Relaxed structures from a DFT study of a free-standing (211) film of 5 cation layers cut from antipolar orthorhombic (Pbca) ZrO2; indexed on a 10.1 × 5.3 × 5.1 Å cell, with 3 HF taken up on each face per 91 Å² cell

They can include metastable forms, forms that only their symmetry keeps from distorting, and reference structures, such as a clean host or a free molecule. Many lattices were held, and may come from another functional. Learned potentials proposed many of the starting structures, and made any amorphous part.

A film (6 F, 6 H, 80 O and 40 Zr atoms), relaxed in r2SCAN+rVV10:
132
Lattice="7.3182 0 0 0.2508 12.4445 0 0 0 30.2" pbc="T T F"
H 6.723 3.523 7.024
F 5.093 10.727 7.234
H 5.299 9.07 7.395
H 3.237 10.008 7.515
F 1.481 1.793 7.739
O 6.236 3.382 7.841
O 5.251 8.242 7.915
O 2.552 9.598 8.074
F 3.694 3.53 8.345
O 3.39 6.173 8.339
O 6.963 0.05 8.456
O 7.095 5.969 8.496
O 3.413 12.215 8.618
O 7.16 9.977 8.899
Zr 5.165 5.097 8.966
Zr 1.503 11.312 9.05
Zr 5.43 11.499 9.076
Zr 2.999 1.745 9.219
Zr 6.931 8 9.238
Zr 7.041 1.995 9.271
Zr 1.685 5.306 9.323
Zr 3.579 8.105 9.304
O 5.025 1.189 9.638
O 1.287 3.359 9.618
O 1.621 7.498 9.764
O 1.4 0.769 10.124
O 5.299 6.963 10.09
O 4.409 9.94 10.092
O 5.817 3.837 10.325
O 3.302 5.076 10.579
O 1.658 10.537 10.876
O 6.23 11.698 11.123
O 0.592 5.598 11.188
O 3.37 2.249 11.27
O 7.057 8.427 11.267
O 6.992 1.914 11.486
O 3.448 8.043 11.48
Zr 5.049 1.019 11.937
O 3.549 12.246 11.898
Zr 1.518 7.288 12.035
Zr 3.449 10.219 12.041
Zr 6.914 4.017 12.091
Zr 1.615 1.194 12.199
Zr 5.402 7.396 12.247
Zr 3.533 4.142 12.32
Zr 7.298 10.386 12.283
O 5.245 5.4 12.519
O 1.522 3.289 12.699
O 5.391 9.566 12.793
O 5.194 2.904 12.992
O 1.76 9.217 13.011
O 0.82 12.145 13.1
O 2.495 5.93 13.177
O 7.149 7.162 13.429
O 5.213 0.213 13.822
O 2.512 1.427 14.107
O 4.401 7.678 14.146
O 7.179 4.418 14.24
O 3.546 10.597 14.19
O 3.495 4.051 14.54
O 7.22 10.221 14.457
O 7.111 1.946 14.829
Zr 1.514 3.199 14.927
Zr 5.281 9.437 14.97
Zr 5.436 3.346 15.113
Zr 3.388 6.159 15.087
Zr 1.894 9.582 15.14
Zr 7.18 12.368 15.059
Zr 3.543 0.067 15.23
Zr 7.311 6.304 15.272
O 1.713 7.559 15.371
O 5.33 5.453 15.659
O 1.856 11.728 15.742
O 1.645 5.086 15.959
O 5.53 11.353 16.009
O 4.424 1.827 16.053
O 6.313 8.078 16.092
O 3.612 9.293 16.377
O 1.677 2.342 16.77
O 6.329 3.574 17.022
O 0.938 9.804 17.1
O 7.066 0.288 17.188
O 3.632 6.601 17.207
O 3.686 12.383 17.407
O 7.303 6.215 17.5
O 3.58 4.105 17.68
Zr 5.292 5.364 17.879
Zr 1.78 11.563 17.917
Zr 3.423 2.109 17.953
Zr 7.211 8.31 18
Zr 1.912 5.487 18.109
Zr 7.307 2.216 18.164
Zr 5.629 11.731 18.159
Zr 3.777 8.487 18.262
O 5.527 9.704 18.301
O 5.378 1.462 18.719
O 1.834 7.591 18.713
O 1.769 1.078 18.933
O 5.457 7.256 18.929
O 0.914 3.907 19.01
O 2.847 10.251 19.077
O 7.42 11.414 19.324
O 5.523 4.431 19.621
O 3.009 5.669 19.874
O 3.528 2.542 20.109
O 7.427 8.737 20.075
O 4.671 12.009 20.108
O 7.205 2.008 20.435
O 0.222 6.147 20.579
O 3.803 8.315 20.561
Zr 5.247 1.399 20.895
Zr 7.141 4.2 20.876
Zr 1.785 7.51 20.928
Zr 1.895 1.506 20.961
Zr 5.83 7.759 20.98
Zr 3.65 10.449 21.124
Zr 0.259 10.639 21.15
Zr 3.663 4.409 21.232
O 1.919 11.974 21.301
O 5.667 9.733 21.583
O 1.731 3.538 21.702
O 1.865 9.455 21.743
O 5.437 3.332 21.861
F 5.135 5.975 21.855
O 6.526 12.352 22.126
O 3.576 1.263 22.285
O 2.592 6.124 22.357
F 7.348 7.711 22.459
H 5.842 11.942 22.686
H 3.527 0.434 22.804
F 3.984 11.222 22.965
H 2.108 5.984 23.176

A film (6 F, 6 H, 80 O and 40 Zr atoms), relaxed in r2SCAN+rVV10:
132
Lattice="7.3182 0 0 0.2508 12.4445 0 0 0 29.9" pbc="T T F"
H 3.597 3.528 6.996
F 5.089 10.73 6.981
H 5.302 9.075 7.144
H 3.237 10.017 7.258
F 1.488 1.782 7.501
F 6.261 3.347 7.632
O 5.249 8.247 7.663
O 2.549 9.609 7.816
O 3.645 3.558 7.959
O 3.381 6.216 8.077
O 6.961 0.047 8.198
O 7.072 5.941 8.264
O 3.415 12.222 8.37
Zr 5.133 5.101 8.742
O 7.159 9.971 8.651
Zr 1.5 11.314 8.797
Zr 5.428 11.496 8.825
Zr 3.006 1.75 8.975
Zr 7.043 1.986 9.021
Zr 1.686 5.29 9.046
Zr 6.923 7.991 8.985
Zr 3.566 8.115 9.046
O 5.031 1.19 9.385
O 1.249 3.356 9.395
O 1.611 7.486 9.507
O 5.283 6.968 9.842
O 4.405 9.946 9.843
O 1.392 0.762 9.875
O 5.803 3.832 10.084
O 3.326 5.034 10.282
O 1.656 10.531 10.622
O 0.611 5.587 10.932
O 6.23 11.697 10.871
O 3.37 2.243 11.02
O 7.05 8.421 11.012
O 6.989 1.905 11.236
O 3.437 8.043 11.224
O 3.547 12.243 11.646
Zr 5.05 1.014 11.688
Zr 6.922 4.013 11.828
Zr 1.511 7.286 11.777
Zr 3.444 10.218 11.787
Zr 1.613 1.188 11.947
Zr 5.394 7.397 11.995
Zr 7.295 10.382 12.03
Zr 3.54 4.137 12.06
O 5.244 5.399 12.258
O 1.526 3.282 12.445
O 5.388 9.564 12.541
O 5.192 2.901 12.739
O 1.755 9.215 12.759
O 0.819 12.139 12.849
O 2.507 5.926 12.907
O 7.146 7.154 13.171
O 5.212 0.208 13.571
O 2.51 1.421 13.856
O 4.398 7.676 13.892
O 3.543 10.594 13.938
O 7.179 4.413 13.982
O 7.217 10.217 14.206
O 3.494 4.046 14.282
O 7.111 1.941 14.573
Zr 1.513 3.194 14.671
Zr 5.278 9.435 14.718
Zr 3.385 6.153 14.827
Zr 7.179 12.363 14.807
Zr 5.436 3.34 14.856
Zr 1.892 9.577 14.886
Zr 3.541 0.063 14.978
Zr 7.308 6.299 15.016
O 1.712 7.552 15.11
O 5.328 5.448 15.402
O 1.854 11.723 15.49
O 1.645 5.082 15.7
O 4.423 1.823 15.8
O 6.311 8.073 15.837
O 5.528 11.348 15.757
O 3.609 9.289 16.124
O 1.675 2.338 16.516
O 6.329 3.57 16.766
O 0.937 9.799 16.847
O 7.064 0.284 16.935
O 3.631 6.597 16.949
O 7.302 6.21 17.243
O 3.684 12.379 17.154
O 3.579 4.101 17.424
Zr 5.291 5.359 17.622
Zr 3.422 2.105 17.699
Zr 7.209 8.305 17.746
Zr 1.778 11.558 17.664
Zr 7.306 2.213 17.91
Zr 1.912 5.482 17.852
Zr 5.627 11.726 17.906
Zr 3.775 8.481 18.008
O 5.526 9.699 18.046
O 5.377 1.458 18.466
O 1.832 7.586 18.457
O 1.767 1.074 18.68
O 5.455 7.251 18.674
O 0.914 3.903 18.756
O 2.846 10.247 18.823
O 7.418 11.409 19.071
O 5.523 4.426 19.364
O 3.009 5.664 19.617
O 7.426 8.733 19.82
O 3.526 2.538 19.856
O 4.668 12.005 19.856
O 7.203 2.004 20.182
O 0.22 6.143 20.325
O 3.801 8.311 20.307
Zr 5.245 1.396 20.643
Zr 7.138 4.197 20.621
Zr 1.893 1.503 20.709
Zr 1.784 7.506 20.673
Zr 5.828 7.756 20.726
Zr 3.648 10.446 20.873
Zr 0.257 10.635 20.897
Zr 3.661 4.405 20.977
O 1.917 11.97 21.05
O 5.665 9.73 21.328
O 1.73 3.535 21.447
O 1.863 9.451 21.488
O 5.434 3.329 21.606
F 5.134 5.971 21.599
O 6.524 12.349 21.874
O 3.574 1.26 22.033
O 2.591 6.12 22.101
F 7.346 7.707 22.206
H 5.84 11.938 22.434
H 3.526 0.431 22.552
F 3.983 11.216 22.715
H 2.104 5.977 22.919

A film (6 F, 6 H, 80 O and 40 Zr atoms), relaxed in r2SCAN+rVV10:
132
Lattice="7.3182 0 0 0.2508 12.4445 0 0 0 30" pbc="T T F"
H 6.733 3.528 7.003
F 5.104 10.734 7.204
H 5.308 9.075 7.367
H 3.244 10.01 7.485
F 1.491 1.796 7.716
O 6.247 3.385 7.82
O 5.26 8.246 7.885
O 2.56 9.601 8.045
F 3.705 3.532 8.322
O 3.4 6.175 8.316
O 6.971 0.056 8.429
O 7.106 5.97 8.474
O 3.421 12.221 8.588
Zr 5.175 5.096 8.947
O 7.169 9.982 8.871
Zr 1.511 11.319 9.019
Zr 5.438 11.505 9.047
Zr 3.008 1.749 9.197
Zr 6.941 8.004 9.209
Zr 7.051 2 9.25
Zr 1.696 5.307 9.301
Zr 3.588 8.108 9.275
O 5.033 1.194 9.615
O 1.3 3.359 9.596
O 1.63 7.5 9.738
O 1.409 0.772 10.102
O 5.309 6.966 10.061
O 4.416 9.946 10.061
O 5.833 3.837 10.305
O 3.317 5.072 10.555
O 1.667 10.545 10.847
O 6.238 11.705 11.098
O 0.605 5.597 11.166
O 7.067 8.429 11.237
O 3.38 2.253 11.252
O 3.456 8.046 11.45
O 7.003 1.918 11.468
Zr 5.059 1.023 11.92
O 3.56 12.252 11.873
Zr 1.527 7.291 12.007
Zr 3.455 10.225 12.01
Zr 6.923 4.018 12.077
Zr 1.626 1.198 12.179
Zr 5.412 7.396 12.214
Zr 3.542 4.142 12.301
Zr 7.308 10.394 12.251
O 5.256 5.401 12.495
O 1.532 3.289 12.685
O 5.398 9.57 12.758
O 5.204 2.907 12.978
O 1.766 9.221 12.979
O 2.506 5.928 13.147
O 0.826 12.153 13.079
O 7.158 7.158 13.397
O 5.22 0.23 13.811
O 2.512 1.426 14.098
O 4.412 7.677 14.106
O 7.19 4.41 14.233
O 3.55 10.609 14.156
O 7.224 10.23 14.422
O 3.502 4.049 14.526
O 7.12 1.949 14.838
Zr 1.527 3.194 14.923
Zr 5.284 9.445 14.923
Zr 7.192 12.368 15.048
Zr 5.442 3.331 15.11
Zr 3.397 6.163 15.051
Zr 1.895 9.589 15.106
Zr 3.554 0.074 15.224
Zr 7.316 6.305 15.242
O 1.721 7.559 15.333
O 5.333 5.439 15.634
O 1.87 11.737 15.73
O 1.657 5.09 15.934
O 6.312 8.075 16.04
O 5.536 11.352 15.984
O 4.399 1.839 16.056
O 3.617 9.283 16.315
O 1.679 2.396 16.803
O 0.934 9.808 17.048
O 6.28 3.559 17.056
O 7.071 0.297 17.175
O 3.641 6.57 17.18
O 3.7 12.382 17.413
O 7.286 6.22 17.471
O 3.571 4.099 17.807
Zr 5.301 5.346 17.856
Zr 7.188 8.332 17.946
Zr 1.783 11.574 17.92
Zr 3.417 2.067 18
Zr 1.914 5.489 18.07
Zr 5.654 11.716 18.137
Zr 7.333 2.213 18.201
Zr 3.754 8.504 18.195
O 5.516 9.686 18.241
O 1.795 7.583 18.616
O 5.393 1.423 18.733
O 5.415 7.257 18.869
O 1.762 1.083 18.951
O 0.79 4.037 19.025
O 2.843 10.232 19.01
O 7.424 11.326 19.268
O 5.465 4.64 19.742
O 2.809 5.729 19.973
O 3.567 2.446 20.148
O 7.368 8.627 20.059
O 4.799 11.879 20.138
O 7.23 2.054 20.381
O 3.728 8.345 20.472
Zr 1.749 7.521 20.82
Zr 5.306 1.319 20.906
Zr 5.663 7.65 20.904
Zr 7.208 4.186 20.962
Zr 1.887 1.44 21.141
Zr 3.77 4.34 21.114
O 7.354 6.262 21.097
Zr 3.608 10.435 21.144
Zr 7.511 10.57 21.119
O 1.974 11.853 21.154
O 1.835 3.68 21.622
O 1.747 9.389 21.739
O 5.676 9.532 21.656
O 5.518 3.295 21.844
O 4.737 6.105 22.084
O 6.642 12.306 22.06
O 3.68 1.144 22.284
H 7.037 0.351 22.627
H 3.981 6.469 22.595
F 2.321 6.713 22.568
H 3.665 0.394 22.908
F 0.891 1.439 22.879
F 3.821 11.027 22.997

A film (6 F, 6 H, 80 O and 40 Zr atoms), relaxed in r2SCAN+rVV10:
132
Lattice="7.3182 0 0 0.2508 12.4445 0 0 0 29.7" pbc="T T F"
H 3.609 3.524 7
F 5.096 10.734 6.981
H 5.307 9.075 7.145
H 3.242 10.017 7.258
F 1.497 1.776 7.502
F 6.271 3.345 7.632
O 5.254 8.247 7.665
O 2.555 9.609 7.816
O 3.655 3.556 7.962
O 3.386 6.215 8.08
O 6.965 0.047 8.205
O 7.077 5.941 8.265
O 3.421 12.221 8.378
Zr 5.139 5.101 8.744
O 7.164 9.971 8.651
Zr 1.506 11.314 8.799
Zr 5.433 11.496 8.827
Zr 3.011 1.751 8.979
Zr 7.049 1.987 9.026
Zr 1.692 5.29 9.049
Zr 6.927 7.991 8.987
Zr 3.57 8.115 9.048
O 5.037 1.191 9.39
O 1.258 3.354 9.395
O 1.615 7.486 9.51
O 5.287 6.967 9.845
O 4.41 9.945 9.845
O 1.397 0.763 9.88
O 5.813 3.832 10.086
O 3.333 5.032 10.286
O 1.661 10.531 10.624
O 0.617 5.585 10.935
O 6.234 11.696 10.875
O 3.374 2.243 11.026
O 7.055 8.42 11.016
O 6.993 1.906 11.241
O 3.441 8.042 11.227
Zr 5.054 1.014 11.692
O 3.552 12.243 11.651
Zr 6.924 4.013 11.835
Zr 1.515 7.284 11.781
Zr 3.448 10.217 11.79
Zr 1.618 1.188 11.951
Zr 5.398 7.396 11.999
Zr 7.3 10.382 12.032
Zr 3.543 4.137 12.066
O 5.248 5.397 12.261
O 1.529 3.282 12.451
O 5.391 9.562 12.543
O 5.195 2.901 12.746
O 1.759 9.215 12.761
O 2.511 5.925 12.911
O 0.822 12.14 12.852
O 7.15 7.151 13.175
O 5.216 0.208 13.575
O 2.512 1.42 13.863
O 4.402 7.674 13.897
O 3.547 10.593 13.94
O 7.181 4.412 13.991
O 7.22 10.217 14.207
O 3.497 4.046 14.289
O 7.112 1.943 14.587
Zr 1.517 3.194 14.678
Zr 5.282 9.434 14.719
Zr 3.387 6.153 14.835
Zr 7.183 12.363 14.812
Zr 5.439 3.341 14.865
Zr 1.894 9.577 14.888
Zr 3.545 0.06 14.981
Zr 7.31 6.299 15.023
O 1.714 7.552 15.113
O 5.33 5.448 15.411
O 1.858 11.722 15.493
O 1.646 5.082 15.709
O 4.424 1.821 15.804
O 6.315 8.074 15.838
O 5.532 11.347 15.76
O 3.611 9.287 16.125
O 1.677 2.342 16.526
O 6.316 3.57 16.788
O 0.938 9.799 16.848
O 7.069 0.281 16.939
O 3.632 6.594 16.954
O 7.298 6.211 17.249
O 3.687 12.376 17.158
O 3.579 4.097 17.439
Zr 5.283 5.357 17.633
Zr 3.428 2.099 17.702
Zr 7.211 8.306 17.749
Zr 1.78 11.557 17.669
Zr 7.311 2.211 17.921
Zr 1.902 5.48 17.867
Zr 5.633 11.723 17.91
Zr 3.774 8.481 18.008
O 5.527 9.697 18.049
O 5.386 1.453 18.474
O 1.835 7.589 18.459
O 1.772 1.074 18.685
O 5.455 7.251 18.674
O 0.893 3.909 18.766
O 2.845 10.243 18.826
O 7.42 11.409 19.076
O 5.496 4.461 19.413
O 3.017 5.663 19.613
O 7.433 8.733 19.82
O 3.539 2.528 19.856
O 4.671 11.994 19.856
O 7.211 2.01 20.192
O 0.254 6.141 20.303
O 3.794 8.304 20.311
Zr 5.256 1.38 20.653
Zr 1.9 1.505 20.714
Zr 7.133 4.206 20.652
Zr 1.78 7.509 20.674
Zr 5.82 7.744 20.72
Zr 3.65 10.442 20.873
Zr 0.259 10.627 20.901
Zr 3.686 4.394 20.957
O 1.917 11.969 21.05
O 5.661 9.718 21.323
O 1.75 3.555 21.436
O 1.865 9.448 21.496
O 5.44 3.28 21.621
O 5.179 5.936 21.736
O 6.526 12.331 21.884
O 3.574 1.248 22.037
F 2.562 6.149 22.067
F 7.335 7.716 22.197
H 5.839 11.922 22.443
H 3.52 0.419 22.555
H 5.225 5.968 22.698
F 3.986 11.207 22.719

A film (6 F, 6 H, 80 O and 40 Zr atoms), relaxed in r2SCAN+rVV10:
132
Lattice="7.3182 0 0 0.2508 12.4445 0 0 0 29.9" pbc="T T F"
H 6.807 3.61 7.014
F 5.224 10.813 7.12
H 3.657 3.51 7.208
H 5.27 9.13 7.329
F 1.444 1.831 7.669
O 6.204 3.392 7.732
O 5.247 8.297 7.846
F 2.462 9.55 8.126
O 3.575 3.598 8.165
O 3.404 6.236 8.242
O 6.962 0.059 8.39
O 7.102 5.962 8.407
O 3.384 12.231 8.519
O 7.17 9.98 8.83
Zr 5.153 5.099 8.897
Zr 1.494 11.339 8.977
Zr 5.406 11.505 8.967
Zr 2.985 1.759 9.153
Zr 7.022 2.006 9.2
Zr 1.71 5.293 9.225
Zr 6.941 8.004 9.151
Zr 3.591 8.109 9.234
O 5.007 1.195 9.546
O 1.236 3.365 9.597
O 1.626 7.471 9.696
O 5.301 6.976 10.006
O 4.364 9.971 9.991
O 1.384 0.774 10.051
O 5.8 3.821 10.244
O 3.328 5.052 10.466
O 1.647 10.559 10.805
O 6.217 11.702 11.043
O 0.601 5.592 11.107
O 3.363 2.251 11.194
O 7.057 8.429 11.181
O 6.978 1.907 11.418
O 3.45 8.047 11.395
O 3.537 12.252 11.824
Zr 5.041 1.015 11.861
Zr 1.514 7.287 11.948
Zr 6.919 4.015 11.999
Zr 3.437 10.226 11.959
Zr 1.605 1.195 12.126
Zr 3.537 4.142 12.24
Zr 5.405 7.398 12.167
Zr 7.289 10.394 12.195
O 5.246 5.399 12.424
O 1.521 3.288 12.624
O 5.383 9.567 12.705
O 5.185 2.907 12.915
O 1.757 9.218 12.926
O 0.812 12.148 13.027
O 2.507 5.93 13.082
O 7.148 7.159 13.345
O 5.207 0.213 13.744
O 2.504 1.427 14.034
O 4.403 7.675 14.063
O 3.54 10.599 14.108
O 7.174 4.419 14.158
O 7.213 10.222 14.373
O 3.49 4.053 14.459
O 7.105 1.949 14.755
Zr 1.508 3.201 14.848
Zr 5.276 9.438 14.885
Zr 5.433 3.347 15.033
Zr 3.382 6.159 15.004
Zr 7.175 12.368 14.981
Zr 1.888 9.582 15.054
Zr 3.537 0.066 15.151
Zr 7.304 6.304 15.192
O 1.71 7.557 15.282
O 5.324 5.453 15.58
O 1.851 11.726 15.662
O 1.639 5.088 15.879
O 5.525 11.351 15.929
O 4.419 1.826 15.973
O 6.31 8.08 16.007
O 3.606 9.292 16.292
O 1.672 2.346 16.694
O 6.311 3.575 16.956
O 0.933 9.804 17.016
O 7.063 0.286 17.108
O 3.626 6.599 17.123
O 3.681 12.382 17.327
O 7.292 6.218 17.418
O 3.574 4.102 17.606
Zr 5.277 5.363 17.802
Zr 1.774 11.561 17.837
Zr 3.423 2.105 17.87
Zr 7.205 8.312 17.918
Zr 1.897 5.487 18.035
Zr 7.306 2.215 18.088
Zr 5.626 11.728 18.079
Zr 3.768 8.487 18.175
O 5.521 9.702 18.219
O 5.381 1.458 18.643
O 1.829 7.595 18.628
O 5.449 7.257 18.843
O 1.767 1.08 18.854
O 0.89 3.913 18.933
O 2.839 10.248 18.995
O 7.414 11.414 19.244
O 5.492 4.465 19.58
O 3.015 5.669 19.78
O 3.535 2.533 20.024
O 7.427 8.739 19.989
O 4.666 11.998 20.025
O 7.207 2.015 20.36
O 0.251 6.145 20.468
O 3.788 8.31 20.479
Zr 5.252 1.386 20.821
Zr 7.13 4.211 20.818
Zr 1.776 7.515 20.843
Zr 1.895 1.51 20.881
Zr 5.814 7.75 20.889
Zr 3.644 10.447 21.042
Zr 3.683 4.4 21.123
Zr 0.253 10.632 21.069
O 1.911 11.974 21.216
O 5.656 9.722 21.496
O 1.746 3.561 21.601
O 1.859 9.453 21.667
O 5.436 3.286 21.788
O 5.174 5.942 21.904
O 6.521 12.336 22.051
O 3.569 1.254 22.204
F 2.556 6.154 22.233
F 7.331 7.717 22.365
H 5.834 11.927 22.609
H 3.516 0.426 22.722
H 5.232 5.966 22.866
F 3.981 11.214 22.886
